Calculated properties

At the r2SCAN level, tetragonal Ag$_{2}$Mg (I4/mmm, #139) shows a formation energy from the elements of -0.14 eV atom⁻¹.
According to r2SCAN+rVV10, orthorhombic Zn$_{3}$MgO$_{4}$ (Pmn2$_{1}$, #31) has a formation energy from the elements of -1.98 eV atom⁻¹.